DFT results

Within LAK, Cu<sub>2</sub>Ti<sub>3</sub> (No. 139) is found to have a calculated band gap of 0.00 eV. Within r2SCAN+D4, Al<sub>3</sub>As<sub>2</sub>InSb<sub>2</sub> (No. 8) is found to have a calculated band gap of 0.44 eV. AlInSb<sub>4</sub>Ti<sub>2</sub> (No. 160) was studied in HISS, where its calculated band gap equals 0.00 eV. ZnAl2SiP4 (I-42m) (on the lattice of ZnGa2SiP4) was studied in B3LYP+SOC, where its calculated band gap equals 2.87 eV. Al<sub>4</sub>As<sub>4</sub>Cd<sub>3</sub>O<sub>4</sub>Zn (No. 1) was studied in evGW@r2SCAN, where its calculated band gap equals 1.40 eV. Within HISS, AlAuSSe (No. 6) (lattice fixed to that of InAlSSe) (remark: doubtful: a control may not isolate what it is meant to, or may not be quite as described) is found to have a calculated band gap of 0.00 eV. KRb2TeF (P4/mmm) was studied in N12-SX, where its calculated band gap equals 3.07 eV. Within HSE06 hybrid DFT, LaN<sub>6</sub>W<sub>2</sub>Y (No. 38) is found to have a calculated band gap of 2.11 eV. LiTlMoF6 (P312) was studied in DFT (PBEsol), where its calculated band gap equals 0.00 eV. Mg<sub>3</sub>S<sub>4</sub>Te<sub>2</sub>Zn<sub>3</sub> (No. 156) was studied in HSE06 hybrid DFT, where its calculated band gap equals 1.11 eV. akimotoite (MgO<sub>3</sub>Si) (No. 148) was studied in r2SCAN+D3(BJ), where its calculated band gap equals 7.23 eV. In the lab, MgO3Si (enstatite, Pbca) shows a band gap of 8.8 eV (300 K, normal-incidence specular reflectance). Within r2SCAN meta-GGA, AuAsTe4 (C2/m) (-1.5% uniaxial strain along [100]) is found to have a calculated band gap of 0.00 eV.